Computed values

Crystal; Space group; System; Functional; Result
CeO; Fm-3m; -; GGA-PBE; enthalpy of formation -2.85 eV per atom
MgBa3Se2S3; P63/mcm, #193; -; r2SCAN+rVV10; enthalpy of formation -1.96 eV per atom
InAg3F6; P21/c, #14; interstitial hydrogen; the study of a defect (r2SCAN, against HSE06's band edges); "E_f(H_i⁺, E_F = E_VBM) -1.23 eV; ΔH_f of the defect at E_F = E_VBM + E_g/2 in its most favorable growth limit 0.91 eV"
ZnSe with 10^17 arsenic dopant atoms per cubic centimetre, synthesized at 800 °C with the anion share set to 0.5; -; -; VASP (PBEsol with hybrid band edges); "log10 of the p-type carrier density in 1/cm³ 10.65; log10 concentration at the solubility limit (at./cm³) 16.30; solute supersaturation Δμ 0.182 eV"
GaSb with 10^19.72 beryllium dopant atoms per cubic centimetre, synthesized at 700 °C with the anion share set to 0.8; -; -; VASP (PBEsol); "log10 of the p-type carrier density in 1/cm³ 19.74; base-10 logarithm of the compensating charge per cubic centimeter 15.16; log10 concentration at the solubility limit (at./cm³) 20.50; solute supersaturation Δμ -0.428 eV"
(0001)-oriented Th4KAs5 surface; R-3m, #166; -; r2SCAN meta-GGA; surface energy per unit area 0.49 J m-2
a hole in MgO at strains of +0.2% and +2%; -; -; our DFT code (PBEsol with a tuned U); "polaron self-trapping energy 0.339 eV; hopping barrier height 0.418 eV; optical detrapping energy 1.95 eV"
CuI with a CuBr content of 20% and lithium doping of 10^16.5 cm⁻³, for a growth temperature of 280 °C and an anion share of 1; -; -; HSE (33% exact exchange) defect energies in mass action; "log10 of the p-type carrier density in 1/cm³ 20.61; base-10 logarithm of the compensating charge per cubic centimeter 12.23"